solution equilibrium [La(HSO4)(H2O)7]^2+ + H2O <=> [La(SO4)(H2O)8]^+ + H^+ (water as solvent), ligand, in any protonation state: sulfate by ωB97M-V/SMD//B3LYP-D4 with no outer waters and a literature proton hydration energy (remark: this method missed its lab check; the method's mean absolute error on like measurements is 4.1 log units) => pKa (25 °C) -1.7, standard reaction free energy ΔG° at 25 °C -9.7 kJ/mol